{"compound": "LiCrTe2", "space_group": "P-3m1, No. 164", "method": "r2SCANh", "r2SCANh band gap [eV]": 0.91, "minimum direct gap minus fundamental gap from r2SCANh [eV]": 0.38}
{"compound": "CrPS", "space_group": "Pmn21", "method": "r2SCANh", "r2SCANh band gap [eV]": 1.25, "minimum direct gap minus fundamental gap from r2SCANh [eV]": 0.21}
{"compound": "CrSeS", "space_group": "C2/m", "method": "r2SCANh", "r2SCANh band gap [eV]": 0.99, "minimum direct gap minus fundamental gap from r2SCANh [eV]": 0.00}
{"compound": "CrTeCl", "space_group": "P3m1, No. 156", "method": "r2SCANh", "r2SCANh band gap [eV]": 0.95, "minimum direct gap minus fundamental gap from r2SCANh [eV]": 1.52}
{"compound": "chalcopyrite AgFeSe2", "space_group": "I-42d, No. 122", "experiment": "band gap = 0.23 eV (chalcopyrite)", "method": "r2SCANh", "r2SCANh band gap [eV]": 1.52, "minimum direct gap minus fundamental gap from r2SCANh [eV]": 0.18}
{"compound": "Y2FeN3", "space_group": "Immm, No. 71", "method": "r2SCANh", "r2SCANh band gap [eV]": 1.51, "minimum direct gap minus fundamental gap from r2SCANh [eV]": 0.01}
{"compound": "Mn2PbAs2", "space_group": "P-3m1, No. 164", "method": "r2SCANh", "r2SCANh band gap [eV]": 1.02, "minimum direct gap minus fundamental gap from r2SCANh [eV]": 0.55}
{"compound": "RbFeS2", "space_group": "C2/c, No. 15", "method": "r2SCANh", "r2SCANh band gap [eV]": 2.24, "minimum direct gap minus fundamental gap from r2SCANh [eV]": 0.20}